DFT results

1. Co3PtNi2 (P2/m): LDA (remark: doubtful: it includes the strain energy of another functional's geometry) formation energy from the elements 0.0 eV atom⁻¹
2. Co3 Cr1 (Pm-3m): PET-OMat-S (machine-learned potential) formation energy from the elements 0.0 eV atom⁻¹
3. Sn2C11Si (R3m): r2SCAN formation energy from the elements 0.6 eV atom⁻¹
4. Mn1 Na2 Se4 Sn1 (I-4): MACE-MPA-0 (machine-learned potential) (remark: doubtful: it relaxed to a cell whose proportions differ from the given one's by over 8%) formation energy from the elements -0.7 eV atom⁻¹
5. I4 In1 O1 W1 (C2/m): LDA formation energy from the elements -1.2 eV atom⁻¹
6. Ge3 S1 Se2 (Amm2): HSE06 (remark: doubtful: it includes the strain energy of another functional's geometry) formation energy from the elements -0.1 eV atom⁻¹
7. Ag4 Au3 In2 (C2/m): AM05 (remark: doubtful: it includes the strain energy of another functional's geometry) formation energy from the elements -0.1 eV atom⁻¹
8. TiVInC (P63mc): LDA formation energy from the elements -0.6 eV atom⁻¹
9. ordered Hf0.5Ti0.5Te2 (P2/m): rev-vdW-DF2 formation energy from the elements -0.8 eV atom⁻¹
10. Nb1 Re2 S4 Se2 (P3m1): r2SCAN+D3(BJ) formation energy from the elements -0.6 eV atom⁻¹
11. Ga1 Hf2 N1 (R-3m): RPA@PBEsol (remark: doubtful: it includes the strain energy of another functional's geometry) formation energy from the elements -1.1 eV atom⁻¹
12. Al2 As4 N1 Sb5 (Pm): PBEsol formation energy from the elements 0.2 eV atom⁻¹
13. InGa2S4 (Pm): LDA (remark: doubtful: it includes the strain energy of another functional's geometry) formation energy from the elements -0.7 eV atom⁻¹
14. Nb2 Ni5 Ta2 (Immm): PBEsol formation energy from the elements -0.1 eV atom⁻¹
15. Ca2HgO2I2 (C2/m): MS2 (remark: doubtful: it includes the strain energy of another functional's geometry) formation energy from the elements -1.9 eV atom⁻¹
16. Cd2 P4 Si1 Sn1 (I-4): PET-OMAD-S (machine-learned potential) formation energy from the elements -0.1 eV atom⁻¹
17. ordered GeS0.2Te0.8 (R-3m): MS2 formation energy from the elements -0.1 eV atom⁻¹
18. Bi2 In4 Se9 (P-1): MACE-MPA-0+D3(BJ) (machine-learned potential) formation energy from the elements -0.5 eV atom⁻¹
19. ordered Zr0.5Ti2.5N4 (Cmmm): r2SCAN formation energy from the elements -1.5 eV atom⁻¹
20. Cd3 Ir2 Sc3 (P-62m): MS-B86bl formation energy from the elements -0.6 eV atom⁻¹
21. HfRu6Sn (P4/mmm): vdW-DF2 (remark: doubtful: it includes the strain energy of another functional's geometry) formation energy from the elements 0.2 eV atom⁻¹
22. Mg1 S2 Sn1 (P4/nmm): PET-OMAD-S (machine-learned potential) (remark: doubtful: it relaxed to a cell whose proportions differ from the given one's by over 8%) formation energy from the elements -0.9 eV atom⁻¹
23. Co2 Pd1 Pt1 Si2 (P-4m2): rSCAN formation energy from the elements -0.4 eV atom⁻¹
24. I6 Pb5 Se2 (C2/m): r2SCAN+rVV10 formation energy from the elements -0.9 eV atom⁻¹